Calculations on the HfMoO4 (110) surface in I4_1/amd (d_slab = 5.3 Å) with PBEsol yield a max. atomic spin moment ms of 1.346 μB.
Calculations on Ti2MoAl8Ni in P3m1 with EAM (force field) yield a compression modulus of 73 GPa.